reaction Mo(CH2CHCH2)Cp(CO)2* → Mo(CH2CHCH)Cp(CO)2* + H* on Mo(110) precovered with 11.4 O per nm², surface cell area 1.75 nm² by harmonic transition-state theory on rev-vdW-DF2 (remark: this method missed its lab check on clean surfaces' barriers; the layer has a lower arrangement that the search missed; the layer rearranges into a higher form than its reference, and a lower one may exist; may be too fast, as any rise to the separated fragments isn't counted) => log10 of the probability of reaction per impinging gas molecule at 300 °C, provided the layer does not block it 0.0
Mn substituting for Co at the coincidence interface of Si-terminated CoSi2(111) with two sheets of graphene, one solute atom per 1.10 nm², matched at 3:7 surface cells, rotated by 10.9°, graphene strained by 0.1% and 0.1% by RPBE+D4 (remark: the same calculation in r2SCAN missed its lab check; an idealized interface, with no sites tried inside the graphene) => Δ(2γ_int) per solute atom in the Rice-Wang model, solute on the CoSi2 fracture surface (negative = embrittling) 0.05 eV
reaction 5 Ti(N(CH3)2)4(g) + 3 SiH3N(CH3)2(g) → Ti5Si3(s) + 23 CH3NCH2(g) + 16 H2(g) by rev-vdW-DF2 (remark: this method missed its lab check, putting depositions too far uphill) => ΔE_elec of reaction 30.74 eV, Δ_rG at 200 °C, p_i = 1 bar for every gas 6.36 eV, Δ_rG at 300 °C, p_i = 1 bar for every gas 2.13 eV, Δ_rG at 400 °C, p_i = 1 bar for every gas -2.14 eV
aqueous oxidation of the Si-H bond of Si(OH)-H on an edge of a ten-atom cage cut from silicon and capped with H, as on a (100) face (a cluster model of silicon) by H2O2 with F⁻, extra explicit H2O: 3, etchant: 1 M and preassociated, oxidation: multistep by ωB97M-V/SMD//B3LYP-D4 (remark: this method missed its lab check; the change with temperature is unreliable) => maximum Gibbs energy rise from the reactants or any minimum to a later transition state at 80 °C 103.7 kJ/mol, log10 k (Eyring, per bond, k in s⁻¹, 80 °C, 1 M preassociated etchant) -2.5
gas-phase dissociation La(NH2)(NEtMe)2⁻ → La(NH2)(NEtMe) + NEtMe⁻ by ωB97M-V//ωB97X-D3(BJ) (remark: not checked against measurements) => 0 K dissociation energy 3.15 eV
monoclinic ZrO2, pair made of a substitutional carbon impurity at the oxygen site and a substitutional yttrium impurity at the zirconium site, charge 0, spin 1/2, on the O site with 3 Zr at a mean 2.09 Å, about C1 symmetry, nucleus: O with 3 Zr at 2.07 to 2.10 Å, 2.77 Å from the atom with the most spin by HSE => p contribution to the site's PAW-sphere spin magnetisation 0.020 electrons
step CH3CH* → CH3* + CH* on the tetragonal polymorph of MoSi2, (110) facet, Mo/Si-terminated by r2SCAN+rVV10//rev-vdW-DF2 (remark: the same calculation in rev-vdW-DF2 missed its lab check) => forward barrier E_a,fwd, referenced to the adsorbed reactant 0.92 eV
dissociation SiH4* → SiH3* + H* on the mixed Ru/Si-terminated RuSi(110) surface (CsCl structure) precovered with 16.5 Ru atoms per nm², surface cell area 0.97 nm² by r2SCAN+rVV10//rev-vdW-DF2 (remark: the same calculation in rev-vdW-DF2 missed its lab check on clean surfaces' barriers; the program warned about an electronic state; may include the slab's own magnetism; no saddle, as the path falls straight to the products; a reactant or product has no intact minimum; further bonds break past the saddle) => ΔE from the separately adsorbed products to the top of the proposed path 0.28 eV
hydrogen transfer from adsorbed COH to the Si-terminated HfSi(210) surface (b < c < a setting) to form adsorbed CO by optB88-vdW//rev-vdW-DF2 (remark: not checked against measurements) => energy change of the surface reaction, each species adsorbed on its own -0.76 eV
OsAl [Pm-3m, #221], vacancy-mediated migration of beryllium, on the Os sublattice, in a pair with one Os vacancy by r²SCAN (remark: this method missed its lab check; an upper bound) => diffusion activation energy at constant vacancy concentration 2.62 eV
NaCl [Fm-3m, #225], fully relaxed (001)[110] shear deformation by r²SCAN => strain perpendicular to the slip plane at a shear strain of 21% 0.6 %, strain perpendicular to the slip plane at a shear strain of 24.5% 0.9 %, strain perpendicular to the slip plane at a shear strain of 28% 1.2 %, strain perpendicular to the slip plane at a shear strain of 31.5% 1.5 %, strain perpendicular to the slip plane at a shear strain of 35% 1.9 %
gallium substituting for silicon near the interface of amorphous SiO2 on amorphous InGaZnO4, d = 5.7 Å from interface 2 into a-SiO2, local coordination 4 × O by TASK (remark: one site in one model; involves a charge at which the stack's own anions bond to each other; the same calculation in HSE06 missed its lab check) => U_eff (q = 0) -0.25 eV
the reaction Ni(tmeda)Cl2* → Ni(CH3N(CH2)CH2CH2N(CH3)CH3)Cl2* + H* on Ni/Si-terminated NiSi(111) precovered with 3.9 I per nm², 1.54 nm² cell, tmeda: tetramethylethylenediamine by harmonic transition-state theory on RPBE//rev-vdW-DF2 (remark: the barrier may be too high, as the path starts above the reactants' lowest state; the barrier may be too low, as DFT didn't follow the whole path; may be too fast, as any rise to the separated fragments isn't counted; may be bound too weakly, as this method favours another spin; the reactant is unbound in this method, so this means little) => log10(k_f/s⁻¹) at 200 °C -6.9, log10(k_f/s⁻¹) at 300 °C -3.4, log10(k_f/s⁻¹) at 400 °C -0.9
fluorinated m-HfO2(-111) with 18.3 F/nm², reaction Hf* + F* + CH3OH(g) → Hf(OCH3)* + HF(g) at a top Hf atom (originally bonded to 6 F; already out on the surface, 6.3 Å from its lattice site), rebuilt surface, 1.31 nm² simulation cell by HSE06-D3(BJ)//r2SCAN+rVV10 (remark: not checked against measurements; includes a rearrangement of the surface; the surface has many rebuilt forms, and lower ones may exist; the surface is metastable, as it has a lower form) => reaction energy of the ligand's uptake 0.07 eV
AlN(0001) at θ(F) = 0.75 ML with respect to top-layer Al, with 2.0 × 10¹⁴ HF cm⁻² adsorbed, 1.00 nm² surface cell by r2SCAN+rVV10 (remark: a rebuilt layer, which a real surface needn't reach; the polar slab has an unscreened field) => mean net atomic charge (Bader) of added H with 1 N neighbors 0.44 e, mean H-N bond distance for added H coordinated to 1 N 1.023 Å
polar orthorhombic (Pca21) ZrO2 with La on 3.12% of the cation sites and V on 3.12% of the cation sites, stress-free cell, one SQS of composition Zr30LaVO64, uniform +P to -P reversal, polar ↔ spacer layers by GGA-PBEsol (remark: not checked against measurements) => switching barrier E_b 22.8 meV per formula unit, energy offset of the reversed-polarization state from the starting state, without dopant migration -1.5 meV per formula unit, ferroelectric polarization P_s along c, half of the total reversal 2P_s 48.4 μC/cm²